Simulation summary

At the r²SCAN+rVV10 level, C<sub>12</sub>H<sub>14</sub>Br<sub>2</sub>I<sub>4</sub>N<sub>2</sub>Pb [P2<sub>1</sub>/c] shows a hole density of states mass of 1.2 m_e, an effective density of valence states at 300 K of 3.1e+19 per cm³ and a distance to the next valence band of 0.29 eV.
At the r²SCAN+rVV10 level, C<sub>12</sub>H<sub>12</sub>O<sub>6</sub>P<sub>2</sub>Pb [C2/c] shows a hole density of states mass of 13 m_e, an effective density of valence states at 300 K of 1.1e+21 per cm³ and a distance to the next valence band of 0.00 eV.
According to r²SCAN+rVV10, C<sub>14</sub>H<sub>18</sub>MgO<sub>6</sub> [P2<sub>1</sub>/c] has a hole density of states mass of 5.7 m_e, an effective density of valence states at 300 K of 3.4e+20 per cm³ and a distance to the next valence band of 0.02 eV.
According to r²SCAN+U+rVV10, CuCoCl<sub>3</sub> [C2/m] has a hole density of states mass of 6.8 m_e, an effective density of valence states at 300 K of 4.4e+20 per cm³ and a distance to the next valence band of its spin of 0.00 eV.
At the r²SCAN+U+rVV10 level, manganese tetrafluoride [Cmce] shows a hole density of states mass of 8.0 m_e, an effective density of valence states at 300 K of 5.6e+20 per cm³ and a distance to the next valence band of its spin of 0.28 eV.
According to r²SCAN+U+rVV10, CoScCl<sub>6</sub> [C2] has a hole density of states mass of 4.7 m_e, an effective density of valence states at 300 K of 2.6e+20 per cm³ and a distance to the next valence band of 0.14 eV.
According to r²SCAN+rVV10, Y<sub>2</sub>NBr<sub>3</sub> [C2/m] has a hole density of states mass of 8.0 m_e, an effective density of valence states at 300 K of 5.7e+20 per cm³ and a distance to the next valence band of 0.29 eV.
At the r²SCAN+rVV10 level, Ti2TeS6 [C2/m] shows a hole density of states mass of 0.83 m_e, an effective density of valence states at 300 K of 1.9e+19 per cm³ and a distance to the next valence band of 0.67 eV.
According to r²SCAN+U+rVV10, CoMnBr<sub>4</sub> [C2/m] has a hole density of states mass of 6.1 m_e, an effective density of valence states at 300 K of 3.8e+20 per cm³ and a distance to the next valence band of its spin of 0.00 eV.
At the r²SCAN+rVV10 level, PbHgBr4 [C2/m] shows a hole density of states mass of 1.5 m_e, an effective density of valence states at 300 K of 4.8e+19 per cm³ and a distance to the next valence band of 0.36 eV.
According to r²SCAN+rVV10, LiYI<sub>4</sub> [C2/m] has a hole density of states mass of 3.1 m_e, an effective density of valence states at 300 K of 1.4e+20 per cm³ and a distance to the next valence band of 0.03 eV.
At the r²SCAN+rVV10 level, ZrSnTe<sub>4</sub> [Cmc2<sub>1</sub>] shows a hole density of states mass of 0.63 m_e, an effective density of valence states at 300 K of 1.2e+19 per cm³ and a distance to the next valence band of 0.34 eV.